DD-RSH-CAM run on Ga3Se2S (P3m1), P at the S position (P_S) (site 2 of 2), 1 of 6 replaced (remark: doubtful) finished: total spin magnetic moment of the cell = 1 μB
DSH run on Ga4TeS3 (P3m1), neutral Te on the Ga site (Te_Ga) (site 4 of 4), 32-atom supercell finished: total spin magnetic moment of the cell = 1 μB, max. atomic spin moment ms = 0.232 μB